Computed values

r²SCAN gives a near-interface As_Si defect on a Si DB site (three N neighbors) in the SiO2/Si3N4 stack (6.8 Å into the a-Si3N4 from interface 1) (remark: one site in one model; shallow levels aren't counted) an energetically favored charge state with the Fermi level at the top of the valence band of amorphous Si3N4 of 0.00 e and a most stable charge state when EF lies at the CBM of a-Si3N4 of -2 e.